At the PBEsol ΔSCF on r2SCAN+rVV10 geometries level, a Zr atom (bonded to 4 Cl, and to F of the surface) of intact adsorbed ZrCl4 on low-cristobalite SiO<sub>2</sub>(101) with surface fluorine at an areal density of 4.9 nm⁻² (coverage 0.61 per nm²) (remark: its lab check passed, but had no case like this; its calibration, in a metal, may not carry over; less sure for a transition metal in a compound) shows a core-level Zr 3d5/2 binding energy (from the vacuum level of the adsorbate-free surface, calibrated to one measured line) of 188.33 eV. According to PBEsol ΔSCF on r2SCAN+rVV10 geometries, a surface Zr atom (bonded to 6 O, and to O of the adsorbate; 1.0 Å below the adsorbate-free surface's top heavy atom; one of 2 alike) beside intact adsorbed hexafluoroacetylacetone (enol) on bare monoclinic ZrO2(-111) (coverage 0.75 per nm²) (remark: its lab check passed, but had no case like this; its calibration, in a metal, may not carry over; at best metastable, as a reacted form is lower; less sure for a transition metal in a compound) has a core-level Zr 3d5/2 binding energy (from the vacuum level of the adsorbate-free surface, calibrated to one measured line) of 186.54 eV.